ZnVO3 (space group Cmcm) was studied in r²SCAN+U (remark: the magnetic order is undecided), where its maximum local magnetic moment equals 0.73 Bohr magnetons, its net magnetization equals 0.17 T and its E(lowest non-FM order) − E(FM) equals 0.0 meV per magnetic atom.